First-principles data

compound	space group	functional	remark	result	observed
Ba<sub>3</sub>V<sub>2</sub>Se<sub>8</sub>	No. 166	r²SCAN and r²SCAN+rVV10	has imaginary modes	ε<sub>∞</sub> 7.81; refraction index 2.80; birefringence magnitude 0.247; reflectance R (hν < E<sub>g</sub>) 0.224; α<sub>el</sub> 63.1 Å³ per formula unit; highest infrared-active longitudinal optical mode frequency 427 cm-1	-
Cu<sub>2</sub>MgSiSe<sub>3</sub>S	No. 8	DFT-r2SCAN	-	ε<sub>∞</sub> 6.88; ionic dielectric constant ε<sub>ion</sub> 2.14; refraction index 2.62; birefringence magnitude 0.134; reflectance R (hν < E<sub>g</sub>) 0.201; α<sub>el</sub> 26.6 Å³ per formula unit	-
ScV<sub>2</sub>O<sub>6</sub>	No. 8	r²SCAN+U and HSE06	-	ε<sub>∞</sub> 5.07; ionic dielectric constant ε<sub>ion</sub> 73.1; refraction index 2.25; birefringence magnitude 0.258; reflectance R (hν < E<sub>g</sub>) 0.148; α<sub>el</sub> 13.9 Å³ per formula unit	-
SrP<sub>3</sub>	No. 12	DFT-r2SCAN	-	ε<sub>∞</sub> 9.59; ionic dielectric constant ε<sub>ion</sub> 5.13; refraction index 3.10; birefringence magnitude 0.374; reflectance R (hν < E<sub>g</sub>) 0.262; α<sub>el</sub> 15.9 Å³ per formula unit	-
Sr<sub>3</sub>LaCo<sub>2</sub>O<sub>8</sub>	No. 8	r²SCAN+U and PBEsol+U	has imaginary modes	ε<sub>∞</sub> 10.3; refraction index 3.22; birefringence magnitude 0.846; reflectance R (hν < E<sub>g</sub>) 0.276; α<sub>el</sub> 32.8 Å³ per formula unit; highest infrared-active longitudinal optical mode frequency 650 cm-1	-
Ba<sub>3</sub>HfS<sub>5</sub>	No. 140	r²SCAN and r²SCAN+rVV10	has imaginary modes	ε<sub>∞</sub> 5.15; refraction index 2.27; birefringence magnitude 0.033; reflectance R (hν < E<sub>g</sub>) 0.151; α<sub>el</sub> 35.4 Å³ per formula unit; highest infrared-active longitudinal optical mode frequency 429 cm-1	-
LaCO	No. 12	DFT-r2SCAN	-	ε<sub>∞</sub> 4.34; ionic dielectric constant ε<sub>ion</sub> 9.92; refraction index 2.08; birefringence magnitude 0.136; reflectance R (hν < E<sub>g</sub>) 0.123; α<sub>el</sub> 6.53 Å³ per formula unit	-
zirconium disulphide	No. 186	DFT-HSE06	-	ε<sub>∞</sub> 7.17; refraction index 2.68; birefringence magnitude 0.790; reflectance R (hν < E<sub>g</sub>) 0.208; α<sub>el</sub> 11.1 Å³ per formula unit	ZrS2 (CdI2 type, P-3m1): electronic permittivity 9.23 (in the basal plane, 298 K, infrared reflectance); ZrS2 (P-3m1): refractive index 3.14 (at 589 nm, middle principal value)
langasite-type strontium tantalum gallium silicate	-	DFT-r2SCAN	-	ε<sub>∞</sub> 3.23; ionic dielectric constant ε<sub>ion</sub> 10.3; refraction index 1.80; birefringence magnitude 0.059; reflectance R (hν < E<sub>g</sub>) 0.081; α<sub>el</sub> 30.9 Å³ per formula unit	-
Ce<sub>2</sub>Fe<sub>2</sub>O<sub>3</sub>S<sub>2</sub>	No. 139	DFT-HSE06	-	ε<sub>∞</sub> 5.93; refraction index 2.44; birefringence magnitude 0.141; reflectance R (hν < E<sub>g</sub>) 0.175; α<sub>el</sub> 20.5 Å³ per formula unit	-
NH<sub>4</sub>K<sub>5</sub>Zn<sub>4</sub>Sn<sub>5</sub>S<sub>17</sub>	No. 119	r²SCAN and r²SCAN+rVV10	has imaginary modes	ε<sub>∞</sub> 3.98; refraction index 2.00; birefringence magnitude 0.100; reflectance R (hν < E<sub>g</sub>) 0.110; α<sub>el</sub> 106 Å³ per formula unit; highest infrared-active longitudinal optical mode frequency 3437 cm-1	-
12R-Ba<sub>4</sub>ZrRu<sub>3</sub>O<sub>12</sub>	-	r²SCAN and PBEsol+U	-	ε<sub>∞</sub> 9.68; refraction index 3.11; birefringence magnitude 1.266; reflectance R (hν < E<sub>g</sub>) 0.264; α<sub>el</sub> 49.9 Å³ per formula unit	-
Sr5Au2O8	I4/mmm	DFT-r2SCAN	-	ε<sub>∞</sub> 4.27; ionic dielectric constant ε<sub>ion</sub> 8.92; refraction index 2.07; birefringence magnitude 0.152; reflectance R (hν < E<sub>g</sub>) 0.121; α<sub>el</sub> 28.1 Å³ per formula unit	-
Mg<sub>2</sub>TeSe	No. 160	r²SCAN and r²SCAN+rVV10	-	ε<sub>∞</sub> 4.67; ionic dielectric constant ε<sub>ion</sub> 2.41; refraction index 2.16; birefringence magnitude 0.005; reflectance R (hν < E<sub>g</sub>) 0.135; α<sub>el</sub> 15.5 Å³ per formula unit	-
SnFeBi2O6	P21/c	DFT-HSE06	-	ε<sub>∞</sub> 5.58; refraction index 2.36; birefringence magnitude 0.068; reflectance R (hν < E<sub>g</sub>) 0.164; α<sub>el</sub> 18.8 Å³ per formula unit	-
Cu<sub>2</sub>Ru<sub>3</sub>O<sub>8</sub>	No. 12	PBEsol+U	-	ε<sub>∞</sub> 11.4; ionic dielectric constant ε<sub>ion</sub> 4.69; refraction index 3.38; birefringence magnitude 0.727; reflectance R (hν < E<sub>g</sub>) 0.295; α<sub>el</sub> 26.4 Å³ per formula unit	-